First-principles data

triclinic MgBi4O8 [P-1], neutral Bi vacancy defect (site 2 of 3), relative to the pure elements, supercell of 26 atoms / PBEsol / ΔEf: 5.62 eV
hexagonal Ta4NbVN6 [P-6], neutral Ta vacancy defect (site 1 of 3), relative to the pure elements, supercell of 36 atoms / SevenNet-0 (machine-learned potential) / ΔEf: 2.33 eV